Task: estimate the LAK on r²SCAN geometries result for an O atom (bonded to 1 In and 2 Ga at 1.87 to 2.07 Å) in amorphous InGaZnO4 (cooled at 3 K/ps) (defect-free, quenched sample 5) (remark: such values missed their lab check; a learned potential made the glass).
Answer: ¹⁷O C_Q 4.89 MHz